HSE06 run on wurtzite AlN (space group P63mc), Be on Al's site next to Mg on Al's site, in its lowest form at each charge (remark: its two charges lie on unlike sites or axes; not checked against measurements) finished: charge-state transition level (0/−) referenced to the VBM = 0.74 eV, shift per unit pressure of the (0/-1) defect level measured from the valence band edge, E_T − E_V = -18 meV/GPa, rate of change with pressure of E_C − E_T for the (0/-1) level = 62 meV/GPa
HSE06 run on α-aluminum(III) oxide (space group R-3c), Zr_Al-N_O complex, most stable configuration of each charge state (remark: its two charges lie on unlike sites or axes; not checked against measurements) finished: charge-state transition level (0/−) referenced to the VBM = 6.92 eV, shift per unit pressure of the (0/-1) defect level measured from the valence band edge, E_T − E_V = 18 meV/GPa, rate of change with pressure of E_C − E_T for the (0/-1) level = 33 meV/GPa
DD-PBE0 on r²SCAN geometries run on added Ru atom in a-SiCN:H (H content 21 at.%), most stable site in each amorphous cell, cell-averaged (remark: not checked against measurements; the glass is a bond-switching model; charge or spin leaves the guest in some cells; an electronic state is unsure; the guest binds to a flaw of the glass in some cells) finished: charge-state transition level (+/0) referenced to the VBM = 1.15 eV
HSE06 on r²SCAN geometries run on added Co atom in a-HfAl2O5, most stable site in each amorphous cell, cell-averaged (remark: not checked against measurements; a learned potential made the glass) finished: charge-state transition level (3+/2+) referenced to the VBM = 1.25 eV, charge-state transition level (2+/+) referenced to the VBM = 3.91 eV, charge-state transition level (+/0) referenced to the VBM = 4.79 eV, charge-state transition level (0/−) referenced to the VBM = 4.89 eV
r2SCAN run on tetragonal strontium titanium trioxide, Tc_Ti, spin magnetic moments of 3 and 2 μB in charge states 0 and -1, respectively (remark: one charge would lose its carrier to a band; depends on the cell's size; may include a distortion of the host itself; this method missed its lab check) finished: charge-state transition level (0/−) referenced to the VBM = 2.39 eV, charge-state transition level (0/−) under the CBM = -0.08 eV
r²SCAN with HSE06 band edges run on Al7BN8 (space group Cm), Ni_i, chemically ordered alloy (remark: a lower state may be missing; less sure for a partly filled d or f shell; the host's gap may be too narrow) finished: charge-state transition level (2+/+) referenced to the VBM = 0.62 eV, charge-state transition level (2+/+) under the CBM = 4.46 eV, charge-state transition level (+/0) referenced to the VBM = 2.21 eV, charge-state transition level (+/0) under the CBM = 2.88 eV
HSEsol run on cubic boron monoarsenide, As_B-As_B complex, most stable configuration of each charge state (remark: the spin is unsure; the pair may not be bound; not checked against measurements) finished: charge-state transition level (2+/+) referenced to the VBM = 0.71 eV, shift per unit pressure of the (+2/+1) defect level measured from the valence band edge, E_T − E_V = -8 meV/GPa, rate of change with pressure of E_C − E_T for the (+2/+1) level = 2 meV/GPa
DD-RSH-CAM run on ordered Ga0.5Al0.5Sb (space group P-4m2), Li_Al, chemically ordered alloy (remark: spin-orbit coupling matters here, and is left out; may be too deep) finished: charge-state transition level (−/2−) referenced to the VBM = 0.47 eV, charge-state transition level (−/2−) under the CBM = 0.69 eV